Computed values

Q: What does transition-state theory on ωB97M-V//r²SCAN+rVV10 give for the reaction SiH4(g) + Cl* → H* + SiH3Cl(g) (exchange with a surface group; the two bonds swap partners) at a surface Si atom on (2×1) phase of Cl-covered Si(001) (2.36 nm² cell) (remark: not checked against measurements)?
A: The log10 of the rate of crossing the barrier in s⁻¹ (from the gas at 1 Torr, per free site, 400 °C) is -8.8, the log10 of the rate of crossing the barrier in s⁻¹ (from the gas at 1 Torr, per free site, 600 °C) is -6.0, the log10 of the rate of crossing the barrier in s⁻¹ (from the gas at 1 Torr, per free site, 800 °C) is -4.2 and the log10 of the rate of crossing the barrier in s⁻¹ (from the gas at 1 Torr, per free site, 1000 °C) is -3.0.